First-principles data

* the reaction Ti(C6H6)2* → Ti(C6H6)* + C6H6* on Si/Ti-terminated C54-TiSi2(131) (axes a < b < c): RPBE//rev-vdW-DF2 (remark: the saddle is mainly another motion than the bond's breaking) barrier height from the adsorbed reactant to the transition state 1.08 eV, ETS relative to the gas-phase reactant 0.88 eV
* surface reaction Ta(CH3)3(NH3)Cl2(a) → Ta(CH3)3(NH2)Cl2(a) + H(a) on the N termination of ε-TaN(10-11): rev-vdW-DF2 (remark: this method missed its lab check; the barrier may be far too high, as the path may not begin at the reactant's lowest pose; only an estimate, as no saddle converged; further bonds break past the saddle) barrier height from the adsorbed reactant to the transition state 1.42 eV
* the reaction SiHF3* → SiHF2* + F* on Pt(111): rev-vdW-DF2 (remark: this method missed its lab check; it probably has a faster way to split; DFT didn't follow the whole path; the top lies below the separated reactants or products) barrier height from the adsorbed reactant to the transition state 1.08 eV, ETS relative to the gas-phase reactant 0.87 eV
* reaction Zr(CH3O)(MeCp)2* → Zr(CH3O)(MeCp)* + (MeCp)* on Si-terminated ZrSi2(021) (axes c < a < b): rev-vdW-DF2 (remark: this method missed its lab check; a much lower path may exist) barrier height from the adsorbed reactant to the transition state 1.13 eV